First-principles data

r2SCAN gives SrMgAl4 [No. 216] a density of states within about 0.2 eV of the Fermi level of 0.422 states/eV per atom.
N12 gives Ti2MnPt2CoAl2 [No. 115] a density of states within about 0.2 eV of the Fermi level of 0.651 states/eV per atom, a spin polarisation near the Fermi level of -17.73 % and a largest spin moment on one atom of 0.912 μB.
MS0 predicts that WTaSiGe3 [C2] (on the lattice of WHfSiGe3) has a density of states within about 0.2 eV of the Fermi level of 0.457 states/eV per atom.
PBEsol gives MnNi6Ga [No. 123] (-0.8% uniaxial strain along [001]) a density of states within about 0.2 eV of the Fermi level of 0.954 states/eV per atom, a spin polarisation near the Fermi level of -15.62 %, a largest spin moment on one atom of 3.024 μB, a magnetocrystalline anisotropy (positive for an easy axis) of -0.013 meV/atom, a magnetocrystalline anisotropy per volume (positive for an easy axis) of -0.190 MJ/m³ and an orbital moment of the most magnetic element of 0.013 μB.